First-principles data

r²SCAN on HSE06 geometries run on InP, substitutional C on the P site next to antisite P on the In sublattice (C(P)–P(In)), charge 0, spin 1/2, about Cs symmetry, nucleus: P with 4 In at 2.56 to 2.57 Å, 4.33 Å from the atom with the most spin (remark: the isotropic part lacks core polarization) finished: isotropic ³¹P hyperfine coupling constant = 92.6 MHz, ³¹P anisotropic hyperfine coupling constant b (A∥ = a + 2b) = 7.87 MHz
HSE06 hybrid DFT run on GaP, substitutional S on the P site next to substitutional S on the P site (S(P)–S(P)), charge +1, spin 1/2, about C2v symmetry, nucleus: P with 4 Ga at 2.35 to 2.36 Å, 9.7 Å from the atom with the most spin, mean of 4 alike (remark: this charge is never the stable one; the isotropic part lacks core polarization) finished: isotropic ³¹P hyperfine coupling constant = 7.09 MHz, ³¹P anisotropic hyperfine coupling constant b (A∥ = a + 2b) = 0.18 MHz
r²SCAN on HSE06 geometries run on 4H-SiC [P6_3mc, hexagonal], substitutional P on the C site next to substitutional vanadium on the Si site, 4H polytype, charge +1, spin 1/2, on the quasi-cubic site of C and the quasi-cubic site of Si, about Cs symmetry, nucleus: P with 3 Si at 2.17 Å and 1 V at 2.31 Å, part of the defect, 2.31 Å from the atom with the most spin (remark: the isotropic part lacks core polarization) finished: isotropic ³¹P hyperfine coupling constant = -67.8 MHz, ³¹P anisotropic hyperfine coupling constant b (A∥ = a + 2b) = -1.71 MHz